DFT results

Calculations on a N–H defect pair (N(i)–H(i)) in baddeleyite-type hafnium oxide (net spin 0 μB at charge +2 and 1 μB at charge +1, in a metastable form at charge +1) with r2SCAN (remark: one charge is never the lowest (negative U)) yield a mass-weighted structural difference ΔQ = (Σ mi ΔR_i²)^½ between charge states +2 and +1 of 6.13 amu^½ Å and a maximum atomic displacement between charge states +2 and +1 of 1.34 Å.